Simulation summary

Calculations on Hg6BeS2Se5 (R3m) with PBEsol yield an elastic constant C44 of 14.52 GPa, a Poisson's ratio (Hill average) of 0.377, a longitudinal speed of sound in a polycrystal of 3.146 km/s, a transverse speed of sound in a polycrystal of 1.400 km/s and an elastic Debye temperature of 158.7 K.
With HSE06, we obtain for Heusler HfPd2Sn an elastic constant C44 of 76.29 GPa and a Poisson's ratio (Hill average) of 0.429.
Calculations on Ga5NP4 (I-4) with PET-OMAD-S (machine-learned potential) yield an elastic constant C44 of 69.22 GPa, a Poisson's ratio (Hill average) of 0.260, a Vickers hardness (empirical estimate) of 8.006 GPa, a longitudinal speed of sound in a polycrystal of 6.022 km/s, a transverse speed of sound in a polycrystal of 3.432 km/s and an elastic Debye temperature of 433.8 K.
With MACE-MPA-0 (machine-learned potential), we obtain for AgCuZnGeTe4 (I-4) an elastic constant C44 of 19.03 GPa, a Poisson's ratio (Hill average) of 0.350, a longitudinal speed of sound in a polycrystal of 3.213 km/s, a transverse speed of sound in a polycrystal of 1.544 km/s and an elastic Debye temperature of 166.3 K.
With MACE-MPA-0 (machine-learned potential), we obtain for Hg2Zn4SeTe5 (P3m1) an elastic constant C44 of 15.84 GPa, a Poisson's ratio (Hill average) of 0.315, a longitudinal speed of sound in a polycrystal of 3.300 km/s, a transverse speed of sound in a polycrystal of 1.715 km/s and an elastic Debye temperature of 181.6 K.
Calculations on MgAu2Al (No. 194) with PET-OMat-S (machine-learned potential) yield an elastic constant C44 of 33.99 GPa, a Poisson's ratio (Hill average) of 0.325, a longitudinal speed of sound in a polycrystal of 3.779 km/s, a transverse speed of sound in a polycrystal of 1.926 km/s and an elastic Debye temperature of 243.8 K.
Calculations on CsNaS (No. 194) with PET-OMAD-S (machine-learned potential) yield an elastic constant C44 of 12.62 GPa, a Poisson's ratio (Hill average) of 0.253, a longitudinal speed of sound in a polycrystal of 3.316 km/s, a transverse speed of sound in a polycrystal of 1.906 km/s and an elastic Debye temperature of 200.4 K.
Calculations on Fe2RuZn3 (No. 123) with r²SCAN yield an elastic constant C44 of 78.34 GPa and a largest spin moment on one atom of 2.887 μB.
With PET-OMat-S (machine-learned potential), we obtain for sodium zinc antimonide (NaZnSb) (No. 186) an elastic constant C44 of 29.87 GPa, a Poisson's ratio (Hill average) of 0.246, a longitudinal speed of sound in a polycrystal of 3.885 km/s, a transverse speed of sound in a polycrystal of 2.256 km/s and an elastic Debye temperature of 260.8 K.
With PBEsol, we obtain for half-Heusler HfPtGe an elastic constant C44 of 82.30 GPa, a Poisson's ratio (Hill average) of 0.324, a longitudinal speed of sound in a polycrystal of 4.394 km/s, a transverse speed of sound in a polycrystal of 2.240 km/s and an elastic Debye temperature of 280.0 K.
Calculations on ZnCuSi (F-43m) with PBEsol yield an elastic constant C44 of 43.59 GPa, a Drude plasma energy (mean over directions) of 7.921 eV, a resistivity times mean free path, ρλ (mean over directions) of 8.703 10⁻¹⁶ Ω m², a Poisson's ratio (Hill average) of 0.357, a longitudinal speed of sound in a polycrystal of 5.079 km/s and a transverse speed of sound in a polycrystal of 2.396 km/s.
With SevenNet-l3i5 (machine-learned potential), we obtain for TiAgCu (I4mm) an elastic constant C44 of 56.41 GPa and a Poisson's ratio (Hill average) of 0.402.
With PET-MAD-S 1.6 (machine-learned potential), we obtain for HfZr4Zn (No. 123) an elastic constant C44 of 59.74 GPa, a Poisson's ratio (Hill average) of 0.339, a longitudinal speed of sound in a polycrystal of 3.973 km/s, a transverse speed of sound in a polycrystal of 1.961 km/s and an elastic Debye temperature of 235.2 K.
Calculations on MgHg4S3Te2 (I-4m2) with PET-OMat-S (machine-learned potential) yield an elastic constant C44 of 18.59 GPa, a Poisson's ratio (Hill average) of 0.352, a longitudinal speed of sound in a polycrystal of 3.063 km/s, a transverse speed of sound in a polycrystal of 1.463 km/s and an elastic Debye temperature of 157.3 K.
With PET-OMAD-S (machine-learned potential), we obtain for tetragonal perovskite SnTiO3 an elastic constant C44 of 36.22 GPa, a highest zone-centre vibration of the computed cell of 826.3 cm⁻¹, a Poisson's ratio (Hill average) of 0.272, a longitudinal speed of sound in a polycrystal of 5.043 km/s, a transverse speed of sound in a polycrystal of 2.821 km/s and an elastic Debye temperature of 399.4 K.
Calculations on CaIrPtSi2 (I-4m2) with MACE-MPA-0 (machine-learned potential) yield an elastic constant C44 of 44.67 GPa, a Poisson's ratio (Hill average) of 0.333, a longitudinal speed of sound in a polycrystal of 4.234 km/s, a transverse speed of sound in a polycrystal of 2.120 km/s and an elastic Debye temperature of 274.9 K.